DFT results

crystal	symmetry	system	functional	calculated electronic band gap [eV]
Ag₅K₃F₁₆	P422, no. 89	-	an optimally tuned hybrid with spin-orbit coupling	3.00
TcAs₄	C2/c, no. 15	-	HSE	0.93
Fe2RuPd	Fm-3m	-	r²SCAN	0.00
BaLiB₈	P4mm, no. 99	-	r²SCAN	0.00
ZnGeO₃ ilmenite	-	-	r2SCAN+U	3.19
FeAlGe2	P42/mnm	-	r²SCAN	0.00
VNbCs₂S₅	Cm, no. 8	-	r²SCAN	0.00
KZn2Po2	P-1	-	r²SCAN	0.64
AlGaAg₂S₄	I-4, no. 82	-	HSE	2.71
InAuSe₂	P4₂/m, no. 84	-	HSE	3.19
Li6Cu5AuAs2OCl2	P4/mmm	no spin	r²SCAN	0.00
NaAsN₂	I-42d, no. 122	-	HSE	4.44
FeTe	I-4m2, no. 119	-	r²SCAN	0.58
RaRbAs	P6₃/mmc, no. 194	-	HSE	0.90
VBO4	I41/amd	-	HSE	2.39
VRhS₄	P2₁/c, no. 14	-	r2SCAN+rVV10	0.00